First-principles data

Q: What does SG4 give for a (100) slab of AgAlMg6 [I4/mmm] (11.2 Å film) (remark: doubtful: it includes the strain energy of another functional's geometry)?
A: The E_surf is 0.9 J/m².